Calculated properties

| Formula | Case | Method | Remark | Electron kinetic energy at the ionisation cross-section peak (E_peak) [eV] |
|---|---|---|---|---|
| gaseous GeCl(NH2) | name: amidochlorogermanium | binary-encounter-Bethe (BEB) theory on G0W0 levels//ωB97X-D3(BJ) | not checked against measurements | 65 |
| gaseous GaMe3(py) | name: trimethyl(pyridine)gallium | binary-encounter-Bethe (BEB) theory on G0W0 levels//ωB97X-D3(BJ) | not checked against measurements | 73 |
| gaseous Si(tBu)F3 | name: (tert-butyl)trifluorosilane | binary-encounter-Bethe (BEB) theory on G0W0 levels//ωB97X-D3(BJ) | not checked against measurements | 88 |
| gaseous SeCl(NHMe) | name: chloro(methylamido)selenium | binary-encounter-Bethe (BEB) theory on G0W0 levels//ωB97X-D3(BJ) | not checked against measurements | 68 |